{"formula": "Hf4C2SO", "sg": "C2/m, No. 12", "xc": "OFR2", "calculated band gap [eV]": 0.00}